When BiCuF5 (space group C2/c, monoclinic) is calculated with hybrid DFT (HSE06), the theoretical E_g is 4.5 eV. We ran DFT (r2SCAN) on MgTiMoO6 (space group P42nm, tetragonal) and found that its energy above the hull (EAH) is 78 meV per atom, its atomisation energy per atom is 5.92 eV atom⁻¹ and its density is 4.55 g/cm3.